First-principles data

Formula, Symmetry, Method, Result
Mg2AuO2Cl, "R-3m, No. 166", "the study of doping limits (r²SCAN, against HSE06's band edges)", p-type doping limit above the valence-band top -0.96 eV; n-type doping limit below the conduction-band bottom 1.75 eV
Tl10Sr12O17, "C2/m, No. 12", "the study of doping limits (r²SCAN+rVV10, against HSE06's band edges)", p-type doping limit above the valence-band top 0.65 eV; n-type doping limit below the conduction-band bottom 0.75 eV; lower doping limit 0.65 eV
ordered Cd0.5Zn0.5Se0.5S0.5, "Pmn21, No. 31", "the study of doping limits (r²SCAN, against HSE06's band edges)", p-type doping limit above the valence-band top -0.34 eV; n-type doping limit below the conduction-band bottom -0.47 eV; higher doping limit -0.34 eV
NaSbS2, P1, "the study of doping limits (r²SCAN, against HSE06's band edges)", p-type doping limit above the valence-band top 1.29 eV; n-type doping limit below the conduction-band bottom 0.76 eV; lower doping limit 0.76 eV
RbAlTe2, "I4/mcm, No. 140", "the study of doping limits (r²SCAN, against HSE06's band edges)", p-type doping limit above the valence-band top -0.32 eV; n-type doping limit below the conduction-band bottom 0.78 eV; higher doping limit 0.78 eV
Ac3Sb2N, "Pnma, No. 62", "the study of doping limits (r²SCAN+rVV10, against HSE06's band edges)", p-type doping limit above the valence-band top -0.13 eV; n-type doping limit below the conduction-band bottom -1.18 eV
Cd3TeSeS, "P3m1, No. 156", "the study of doping limits (r²SCAN+rVV10, against HSE06's band edges)", p-type doping limit above the valence-band top -0.48 eV; n-type doping limit below the conduction-band bottom -0.73 eV
ZnBeSe2, "Pmn21, No. 31", "the study of doping limits (r²SCAN+rVV10, against HSE06's band edges)", p-type doping limit above the valence-band top -0.83 eV; n-type doping limit below the conduction-band bottom 1.02 eV